{"formula": "amorphous SiO2 with 4.1 OH per nm², carrying the product of O-H* + Mo(PhEt)2 → O-Mo(PhEt)(PhEt·H)*", "case": "reaction Mo(PhEt)(PhEt·H)* + H2 → Mo(PhEt·H)(H2)* + PhEt (with the co-reactant's H-H bond parted), 1.45 nm² cell, gas at 10 Pa", "xc": "transition-state theory on optB88-vdW//r2SCAN+rVV10", "remark": "not checked against measurements; a lower path may exist; a structure isn't fully relaxed; one patch of a glass that a learned potential made; the adsorbed product is no minimum; the precursor's own reaction is doubtful; the slab has a lower form", "lg(r_net / s⁻¹) per site, competing pathways excluded, T = 450 °C": -8.4}
{"formula": "bare tungsten(110)", "case": "reaction C3H7O* → C3H7* + O* at a full inhibitor layer of isopropanol (bound by iPrOH → C3H7O* + ½ H2; 4.0 per nm²), 1.48 nm² supercell", "xc": "transition-state theory on rev-vdW-DF2//r2SCAN+rVV10", "remark": "r2SCAN+rVV10 missed its lab check on layers' densities and losses; a higher saddle may lie on the way; an unconfirmed saddle; an upper limit; its electronic state is in doubt; with estimated vibrations", "Arrhenius activation energy of the forward reaction at 250 °C [eV]": 0.69, "base-10 logarithm of the forward rate constant in s⁻¹ at 250 °C": 6.9, "log10(r_fwd / s⁻¹) per site at 250 °C, reverse reaction neglected": 6.9}
{"formula": "amorphous HfO2 with 6.7 OH per nm²", "case": "reaction O-H* + GeCl4 → O-GeCl3* + HCl, 1.19 nm² cell", "xc": "ωB97M-V//r2SCAN+rVV10", "remark": "not checked against measurements; one patch of a glass that a learned potential made", "ΔEr for forming the adsorbed products from the non-interacting reactants [eV]": -0.87, "overall reaction energy, separated reactants to separated products [eV]": -0.51, "energy required to desorb the gaseous product [eV]": 0.36}
{"formula": "bare copper(111)", "case": "reaction Ru(EtCp)2 → Ru(EtCp)* + EtCp* (Ru(EtCp)2 = bis(ethylcyclopentadienyl)ruthenium) at a full inhibitor layer of p-toluidine (bound by toluidine → C7H8N* + ½ H2; 4.0 per nm²), 1.48 nm² supercell, gas pressure 10 Pa", "xc": "transition-state theory on r2SCAN+rVV10", "remark": "not checked against measurements; a surface atom is drawn up, over an unknown barrier; from a constrained structure, not a true saddle; the final products' energy is unknown; the inhibitors move aside, over an unknown barrier; with estimated vibrations", "lg(r_net / s⁻¹) per site, competing pathways excluded, T = 150 °C": -44.2, "lg(r_net / s⁻¹) per site, competing pathways excluded, T = 250 °C": -35.8, "lg(r_net / s⁻¹) per site, competing pathways excluded, T = 350 °C": -30.1}